{"formula": "trigonal Ce₂O₂Se", "sg": "P-3m1, #164", "case": "on the lattice of Ce2O2S", "xc": "MACE-MPA-0 (machine-learned potential)", "remark": "without LO-TO splitting", "top optical phonon [cm-1]": 359}
{"formula": "triclinic LiSn₂Br₅", "sg": "P1, #1", "xc": "DFT-PBEsol", "remark": "without LO-TO splitting", "top optical phonon [cm-1]": 316}
{"formula": "cubic CdSiF₆", "sg": "Fm-3m, #225", "case": "at 16 GPa", "xc": "DFT-PBEsol", "remark": "doubtful: two programs disagree under PBEsol; without LO-TO splitting", "top optical phonon [cm-1]": 836}
{"formula": "cubic AuAl", "sg": "Pm-3m, #221", "xc": "EAM (force field)", "remark": "without LO-TO splitting", "top optical phonon [cm-1]": 191}
{"formula": "orthorhombic MgSeO₄", "sg": "Cmcm, #63", "xc": "DFT-PBEsol", "remark": "without LO-TO splitting", "top optical phonon [cm-1]": 933}
{"formula": "monoclinic Mg₃ZnO₄", "sg": "C2/m, #12", "xc": "DFT-PBEsol", "remark": "without LO-TO splitting", "top optical phonon [cm-1]": 546}
{"formula": "tetragonal HfTa₂WO₁₀", "sg": "P4mm, #99", "xc": "DFT-r2SCAN", "remark": "without LO-TO splitting", "top optical phonon [cm-1]": 1032}
{"formula": "SrCuBiSe3", "sg": "P21/m", "xc": "DFT-PBEsol", "remark": "without LO-TO splitting", "top optical phonon [cm-1]": 182}
{"formula": "Gd2MnCo2", "sg": "Immm", "xc": "DFT-PBEsol", "remark": "without LO-TO splitting", "top optical phonon [cm-1]": 231}
{"formula": "Sr2CaPt3Si6", "sg": "C2/m", "xc": "DFT-HSE06", "remark": "without LO-TO splitting", "top optical phonon [cm-1]": 370}
{"formula": "Li2BaCdSb2", "sg": "C2/m", "xc": "PET-OMAD-S+D3(BJ) (machine-learned potential)", "remark": "without LO-TO splitting", "top optical phonon [cm-1]": 362}
{"formula": "Ga4Te3Se3", "sg": "P1", "case": "at 2 GPa", "xc": "DFT-PBEsol", "remark": "without LO-TO splitting", "top optical phonon [cm-1]": 274}
{"formula": "tetragonal BNbO₄", "sg": "I-4, #82", "xc": "DFT-r2SCAN", "remark": "without LO-TO splitting", "top optical phonon [cm-1]": 1134}
{"formula": "cubic HfRhCuSn", "sg": "F-43m, #216", "xc": "SevenNet-0 (machine-learned potential)", "remark": "without LO-TO splitting", "top optical phonon [cm-1]": 149}
{"formula": "rhombohedral Zn₅SSe₄", "sg": "R3m, #160", "xc": "DFT-PBEsol", "remark": "without LO-TO splitting", "top optical phonon [cm-1]": 315}
{"formula": "cubic ScCo₂Pb", "sg": "Fm-3m, #225", "xc": "DFT-HSE06", "remark": "doubtful; without LO-TO splitting", "top optical phonon [cm-1]": 239}
{"formula": "hexagonal Mg₂LaZnP₃", "sg": "P6₃/mmc, #194", "xc": "DFT-PBEsol", "remark": "without LO-TO splitting", "top optical phonon [cm-1]": 416}
{"formula": "TiSnS3Se", "sg": "Pm", "xc": "r²SCAN+D3(BJ)", "remark": "without LO-TO splitting", "top optical phonon [cm-1]": 347}
{"formula": "orthorhombic ZrTa₂C", "sg": "Cmmm, #65", "xc": "DFT-r2SCAN", "remark": "without LO-TO splitting", "top optical phonon [cm-1]": 736}
{"formula": "tetragonal CsSr₂F₅", "sg": "I4/mmm, #139", "xc": "WC", "remark": "without LO-TO splitting", "top optical phonon [cm-1]": 380}
{"formula": "BaCu2O3", "sg": "Cmmm", "xc": "HSE12", "remark": "without LO-TO splitting", "top optical phonon [cm-1]": 615}
{"formula": "trigonal Zr₃SSe₅", "sg": "P3m1, #156", "case": "+2% biaxial strain in the (0001) plane, other dimensions held", "xc": "GFN1-xTB (tight binding)", "remark": "doubtful: it relaxed to a cell whose proportions differ from the given one's by over 8%; without LO-TO splitting", "top optical phonon [cm-1]": 240}
{"formula": "InSnBi", "sg": "F-43m", "xc": "PBEsol+D3(BJ)", "remark": "without LO-TO splitting", "top optical phonon [cm-1]": 102}
{"formula": "cubic Ir₃In", "sg": "Pm-3m, #221", "xc": "optB86b-vdW", "remark": "without LO-TO splitting", "top optical phonon [cm-1]": 201}